crystal & space group & system & functional & average transverse strain [%] \\
\hline
AuCuSn2 & P-6m2 & uniaxial [1-100] strain of -3% & DFT-PBEsol & 1.138 \\
KSrCO3F & P-6m2 & uniaxial [0001] strain of -0.75% & DFT-PBEsol & 0.108 \\
AgIn & P-6m2 & uniaxial [11-20] strain of +2.25% & DFT-PBE & -0.866 \\
Zn5S4Se & R3m & uniaxial [0001] strain of +2% & DFT-PBEsol & -0.477 \\
Hf2CN & R-3m & uniaxial [100] strain of +0.5% & DFT-PBE & -0.107 \\
In7P5As2 & R3m & uniaxial [0001] strain of -2.4% & DFT-PBEsol & 0.596 \\
high-temperature tetragonal La2CuO4 & - & uniaxial [001] strain of -1% & DFT-r2SCAN & 0.301 \\
α-GeTe & R3m & -1.2% uniaxial strain along [0001] & DFT-PBEsol & 0.268 \\
LaYO3 & P3m1 & -1.5% uniaxial strain along [1-100] & DFT-PBE & 0.774 \\
BiTaO4 & I41/amd & uniaxial [001] strain of -2% & DFT-PBEsol & 0.659 \\
delafossite ScCuO2 & R-3m & uniaxial [0001] strain of -1.2% & DFT-PBEsol & 0.463 \\
Ba3SrNb2O9 & P-3m1 & uniaxial [0001] strain of +1% & DFT-PBEsol & -0.230 \\
Ge2InSbTe5 & P3m1 & uniaxial [1-100] strain of +3% & rVV10 & -0.996 \\
MgZn5O6 & P3m1 & uniaxial [1-100] strain of -1.5% & DFT-PBEsol & 0.545 \\
CdZn3S4 & P3m1 & uniaxial [0001] strain of +2.4% & DFT-PBE & -0.611 \\
D023 HfAl3 & - & uniaxial [001] strain of -2% & DFT-PBEsol & 0.416 \\
Zn2SeTe & R3m & uniaxial [0001] strain of +1% & DFT-r2SCAN & -0.252 \\
Fe5Co2PdNi2 & P4/mmm & uniaxial [001] strain of +1.5% & DFT-PBE & -0.645 \\
HfZrO4 & P-4m2 & uniaxial [110] strain of +1% & DFT-PBE & -0.193 \\
NaLuS2 & R-3m & uniaxial [1-100] strain of +4.5% & DFT-r2SCAN & -0.909 \\
Zn6SeTe5 & P3m1 & uniaxial [1-100] strain of +1% & DFT-PBEsol & -0.280 \\
Cu2InAlTe4 & I-4 & -1.2% uniaxial strain along [110] & DFT-PBEsol & 0.370 \\
Mg2Al5 & I4/mmm & uniaxial [110] strain of +2.4% & DFT-PBEsol & -0.565 \\
FeCoSi4 & R-3m & -2.4% uniaxial strain along [1-100] & DFT-PBEsol & 0.956 \\
Ge3SiO8 & R-3 & -0.8% uniaxial strain along [1-100] & DFT-PBEsol & 0.198 \\
chalcopyrite MgSiN2 & I-42d & +0.5% uniaxial strain along [001] & DFT-PBEsol & -0.191 \\
HfZr3O8 & P-4m2 & uniaxial [001] strain of +2.4% & DFT-PBE & -0.221 \\
Tl2Al2SSe3 & P3m1 & uniaxial [1-100] strain of -0.8% & PBE+D3(BJ) & 0.206 \\
B2NAs & P-4m2 & -0.5% uniaxial strain along [001] & DFT-PBE & 0.107 \\
PdAg3 & I4/mmm & uniaxial [001] strain of +1.5% & DFT-PBE & -0.624 \\
In5AlP6 & P-4m2 & uniaxial [001] strain of -1.2% & DFT-PBE & 0.407 \\
KBe2BO3F2 & R-3c & uniaxial [0001] strain of +1.2% & DFT-PBEsol & -0.072 \\